Within optB88-vdW//r2SCAN+rVV10, the reaction HfCl4 → HfCl3* + Cl* at a full inhibitor layer of aniline (bound by aniline → C6H6N* + ½ H2; 4.0 per nm²) on Ru(0001)-(2×2)-O (0.25 ML, hcp sites) (lateral cell area: 1.76 nm²) (remark: not checked against measurements; includes a rearrangement of the surface; other bonds change too; the inhibitors move aside, over an unknown barrier) is found to have an energy of the adsorbed products relative to the separated reactants of -0.80 eV.